First-principles data

| Compound | System | Method | Remark | Result |
|---|---|---|---|---|
| SnO2 (amorphous) | one H2 molecule, most stable site in a single supercell, center 2.7 Å from the nearest unperturbed host atom, shortest guest–host distance d(H–O) = 2.45 Å, static | r2SCAN+rVV10 | a learned potential made the glass; for the intact gas, which may also react with the glass | guest harm. vib. freq. (highest, glass fixed) 4290 1/cm; harmonic vibrational frequency of the guest's 2nd highest mode with the glass atoms frozen 440 1/cm; 3rd highest harmonic normal-mode frequency of the gas species with the glass network fixed 410 1/cm; 4th highest harmonic eigenfrequency of the guest with the glass immobilised 350 1/cm; 5th highest harmonic eigenfrequency of the guest with the glass immobilised 220 1/cm; 6th highest harmonic eigenfrequency of the guest with the glass immobilised 140 1/cm |
| In-Zn-O in the amorphous phase (In:Zn at. ratio 1:3) | O atom (bonded to 2 In and 2 Zn; 3.63 Å from the defect) at an O vacancy (charge +2; the missing O was bonded to 3 In and 1 Zn; nearest metals In at 2.0 Å, Zn at 2.3 Å, In at 2.4 Å, In at 2.7 Å and In at 3.5 Å) | LAK on r2SCAN geometries | such values missed their lab check; a learned potential made the glass; includes a lasting rearrangement of the glass | C_Q (e²qQ/h) of ¹⁷O 1.30 MHz |
| gaseous V(OH)4 | name: tetrahydroxovanadium | G0W0@ωB97X-D3(BJ)//ωB97X-D3(BJ) | not checked against measurements | EB of occupied level 7 (numbered from the HOMO, degenerate levels grouped) 13.4 eV; EB of occupied level 8 (numbered from the HOMO, degenerate levels grouped) 16.4 eV; EB of occupied level 9 (numbered from the HOMO, degenerate levels grouped) 16.9 eV; EB of occupied level 10 (numbered from the HOMO, degenerate levels grouped) 30.5 eV |
| NO adsorbed on Rh(111) precovered with 1.3 hfac per nm² | 1.57 nm² cell, hfac: hexafluoroacetylacetonate | rev-vdW-DF2 | this method missed its lab check on clean surfaces | adsorption energy ΔE_ads (exothermic negative) -2.65 eV |